Simulation summary

At the r2SCAN level, FeNTi2 (R-3m) shows a density of 5.694 g/cm³, a mean distance to the nearest neighbour of 2.225 Å, a lattice constant a of 2.928 Å, a lattice constant c of 19.52 Å and a mean distance from the Fe site to its 12 nearest neighbours of 2.785 Å. According to HSE06, Ca4TiSiO8 (Cmmm) has a density of 3.787 g/cm³, a mean distance to the nearest neighbour of 1.961 Å, a lattice constant a of 5.194 Å, a lattice constant b of 11.85 Å, a lattice constant c of 5.190 Å and a mean distance from the Ti site to its 6 nearest neighbours of 1.925 Å. According to PBEsol, triiron aluminide (Fm-3m) (-0.75% uniaxial strain along [110]) has a density of 7.137 g/cm³, a mean distance to the nearest neighbour of 2.445 Å, a shortest distance from Al to its first shell of neighbours of 2.446 Å, a longest distance from Al to its first shell of neighbours of 2.453 Å and a mean transverse strain of 0.250 %. Experiment gives Fe3Al (DO3, Fm-3m) a density of 6.72 g/cm³ (listed for Cr-containing Fe3Al (about 5% Cr, minor Mo, Nb, Zr, B)). According to r2SCAN, AlCdPt6 (P4/mmm) has a density of 17.61 g/cm³, a mean distance to the nearest neighbour of 2.740 Å, a lattice constant a of 3.954 Å, a lattice constant c of 7.897 Å and a mean distance from the Cd site to its 12 nearest neighbours of 2.845 Å. At the r2SCAN level, TlRhS2 (R3m) shows a density of 7.548 g/cm³, a mean distance to the nearest neighbour of 2.592 Å, a lattice constant a of 3.625 Å, a lattice constant c of 21.54 Å and a mean distance from the Tl site to its 16 nearest neighbours of 3.564 Å. According to PBEsol, H2OPu2S (P-4m2) has a density of 9.935 g/cm³, a mean distance to the nearest neighbour of 2.411 Å, a lattice constant a of 3.869 Å, a lattice constant c of 6.010 Å and a mean distance from the H site to its first shell of neighbours of 2.614 Å. At the r2SCAN+D3(BJ) level, C12H12Cl4N2Ni (P-1) shows a density of 1.856 g/cm³, a mean distance to the nearest neighbour of 1.275 Å, a lattice constant a of 6.630 Å, a lattice constant b of 7.246 Å, a lattice constant c of 7.858 Å and a mean distance from the Ni site to its 4 nearest neighbours of 2.194 Å. According to r2SCAN, H6RhY (R-3m) has a density of 5.008 g/cm³, a mean distance to the nearest neighbour of 1.731 Å, a lattice constant a of 4.421 Å, a lattice constant c of 11.62 Å and a mean distance from the Rh site to its 6 nearest neighbours of 1.630 Å. At the r2SCAN level, Fe7Ge6Zr4 (Im-3m) (+1.5% biaxial strain in the (001) plane) shows a density of 7.493 g/cm³, a mean distance to the nearest neighbour of 2.590 Å, a shortest distance from Fe to its first shell of neighbours of 2.502 Å, a longest distance from Fe to its first shell of neighbours of 2.553 Å and a strain normal to the (001) plane of -1.746 %. At the PBEsol level, BiInSn (Fddd) shows a density of 8.541 g/cm³, a mean distance to the nearest neighbour of 3.208 Å, a lattice constant a of 6.441 Å, a lattice constant b of 11.39 Å, a lattice constant c of 18.76 Å and a mean distance from the In site to its 10 nearest neighbours of 3.410 Å. According to r2SCAN, Hf2CoAl3 (P63/mmc) has a density of 8.534 g/cm³, a mean distance to the nearest neighbour of 2.691 Å, a lattice constant a of 5.200 Å, a lattice constant c of 8.258 Å and a mean distance from the Co site to its 6 nearest neighbours of 2.550 Å. According to r2SCAN, lithium hexafluorostannate (P321) (-1% biaxial strain in the (10-10) plane) (remark: doubtful: the cell may not be fully relaxed) has a density of 4.082 g/cm³, a mean distance to the nearest neighbour of 1.953 Å, a shortest distance from Sn to its first shell of neighbours of 1.967 Å, a longest distance from Sn to its first shell of neighbours of 1.975 Å and a strain normal to the (10-10) plane of 0.765 %. According to r2SCAN, CuO2Sr (Cmmm) has a density of 5.378 g/cm³, a mean distance to the nearest neighbour of 2.056 Å, a lattice constant a of 7.370 Å, a lattice constant b of 9.639 Å, a lattice constant c of 3.184 Å and a mean distance from the Cu site to its first shell of neighbours of 1.930 Å. Experiment gives CuO2Sr (Cmcm) a density of 5.32 g/cm³ (single crystal, X-ray density). At the r2SCAN+D3(BJ) level, PtS8Zr3 (P-3m1) shows a density of 4.651 g/cm³, a mean distance to the nearest neighbour of 2.518 Å, a lattice constant a of 3.632 Å and a mean distance from the Zr site to its 6 nearest neighbours of 2.555 Å. At the r2SCAN level, Co6NbSc4Ta (I4/mmm) shows a density of 7.331 g/cm³, a mean distance to the nearest neighbour of 2.659 Å, a lattice constant a of 4.391 Å, a lattice constant c of 18.96 Å and a mean distance from the Nb site to its 8 nearest neighbours of 2.620 Å. According to r2SCAN+D3(BJ), SbSc3Se6 (P21/m) has a density of 5.134 g/cm³, a mean distance to the nearest neighbour of 2.678 Å, a lattice constant a of 11.30 Å, a lattice constant b of 3.927 Å, a lattice constant c of 11.32 Å and a β of the conventional cell of 109.8 °. According to r2SCAN, CaZn7O12 (Im-3) (+1% biaxial strain in the (001) plane) has a density of 5.533 g/cm³, a mean distance to the nearest neighbour of 1.953 Å, a shortest distance from Zn to its first shell of neighbours of 1.895 Å, a longest distance from Zn to its first shell of neighbours of 2.018 Å and a strain normal to the (001) plane of -1.131 %. According to r2SCAN, LaAu4In3 (P4/mmm) has a density of 11.15 g/cm³, a mean distance to the nearest neighbour of 2.822 Å, a lattice constant a of 4.832 Å, a lattice constant c of 8.105 Å and a mean distance from the In site to its first shell of neighbours of 2.763 Å. At the r2SCAN level, Pb5S2Se2Te (C2/m) shows a density of 7.811 g/cm³, a mean distance to the nearest neighbour of 2.986 Å, a lattice constant a of 13.78 Å, a lattice constant b of 6.198 Å, a lattice constant c of 9.739 Å and a β of the conventional cell of 134.9 °. At the r2SCAN level, As2S2Se (Immm) shows a density of 4.458 g/cm³, a mean distance to the nearest neighbour of 2.570 Å, a lattice constant a of 3.695 Å, a lattice constant b of 5.117 Å, a lattice constant c of 11.54 Å and a mean distance from the As site to its 6 nearest neighbours of 2.593 Å. According to rev-vdW-DF2, MoTi3S4Se4 (P3m1) has a density of 4.696 g/cm³, a mean distance to the nearest neighbour of 2.473 Å, a lattice constant a of 3.399 Å, a lattice constant c of 24.16 Å and a mean distance from the Ti site to its 6 nearest neighbours of 2.497 Å. At the PBEsol level, VPdCoNi (Pmmm) shows a density of 9.694 g/cm³, a mean distance to the nearest neighbour of 2.514 Å, a lattice constant a of 3.526 Å, a lattice constant b of 3.585 Å, a lattice constant c of 3.726 Å and a mean distance from the Pd site to its 12 nearest neighbours of 2.555 Å. According to r2SCAN, Ga4Li3Mg (P-4m2) has a density of 4.165 g/cm³, a mean distance to the nearest neighbour of 2.745 Å, a lattice constant a of 4.648 Å, a lattice constant c of 5.980 Å and a mean distance from the Ga site to its 10 nearest neighbours of 2.809 Å. At the r2SCAN level, Al2Cu2IrNi2Pt (P-4m2) shows a density of 11.26 g/cm³, a mean distance to the nearest neighbour of 2.539 Å, a lattice constant a of 4.251 Å, a lattice constant c of 5.597 Å and a mean distance from the Ni site to its 8 nearest neighbours of 2.545 Å. According to r2SCAN, Ca2OS (I-42d) has a density of 2.580 g/cm³, a mean distance to the nearest neighbour of 2.384 Å, a lattice constant a of 6.489 Å, a lattice constant c of 7.837 Å and a mean distance from the Ca site to its 2 nearest neighbours of 2.254 Å. At the HSE06 level, AgI4Li2Na (Aem2) shows a density of 3.721 g/cm³, a mean distance to the nearest neighbour of 2.821 Å, a lattice constant a of 9.417 Å, a lattice constant b of 9.461 Å and a lattice constant c of 13.07 Å. At the r2SCAN level, Ru2V2CN3 (Cmmm) shows a density of 7.933 g/cm³, a mean distance to the nearest neighbour of 2.068 Å, a lattice constant a of 6.016 Å, a lattice constant b of 8.320 Å, a lattice constant c of 2.995 Å and a mean distance from the Ru site to its 6 nearest neighbours of 2.109 Å. At the PBEsol level, NiIn2S4 (I-4) shows a density of 4.420 g/cm³, a mean distance to the nearest neighbour of 2.292 Å, a lattice constant a of 5.310 Å, a lattice constant c of 11.10 Å and a mean distance from the Ni site to its 4 nearest neighbours of 2.216 Å. Measurements on NiIn2S4 (spinel, Fd-3m) find a density of 4.71 g/cm³ (298 K). At the r2SCAN level, CoLaPtSi2 (P4/nmm) shows a density of 8.644 g/cm³, a mean distance to the nearest neighbour of 2.549 Å, a lattice constant a of 4.211 Å, a lattice constant c of 9.728 Å and a mean distance from the Co site to its 4 nearest neighbours of 2.353 Å. At the r2SCAN level, AlBi3Ni12 (P4/mmm) shows a density of 10.92 g/cm³, a mean distance to the nearest neighbour of 2.577 Å, a lattice constant a of 3.743 Å, a lattice constant c of 14.74 Å and a mean distance from the Bi site to its 12 nearest neighbours of 2.668 Å. At the rev-vdW-DF2 level, ReS4Te2W2 (P3m1) shows a density of 8.511 g/cm³, a mean distance to the nearest neighbour of 2.526 Å, a lattice constant a of 3.233 Å, a lattice constant c of 20.20 Å and a mean distance from the Re site to its 6 nearest neighbours of 2.719 Å. At the PBEsol level, Hf2S2SeTe (P2_1/m) shows a density of 6.774 g/cm³, a mean distance to the nearest neighbour of 2.593 Å, a lattice constant a of 6.567 Å, a lattice constant b of 3.683 Å, a lattice constant c of 12.77 Å and a β of the conventional cell of 94.71 °.